An O atom (in C10H14IrO4; bonded to C and Ir; O-C 1.28 Å, O-Ir 1.99 Å; one of 2 alike) of the adsorbed product of the step O-H* + Ir(acac)3 → O-Ir(acac)2* + Hacac on hydroxylated α-Al2O3(0001), with 15.3 bridging OH per nm² (coverage 0.73 per nm²) was studied in r2SCAN ΔSCF on r2SCAN+rVV10 geometries (remark: not checked against measurements; the product may have lower forms), where its core-level O 1s binding-energy shift (relative to O bonded to C and Ir in gaseous Ir(acac)3) equals -0.56 eV, its initial-state part of the O 1s shift (relative to O bonded to C and Ir in gaseous Ir(acac)3) equals 0.13 eV and its final-state (screening) part of the O 1s shift (relative to O bonded to C and Ir in gaseous Ir(acac)3) equals -0.69 eV.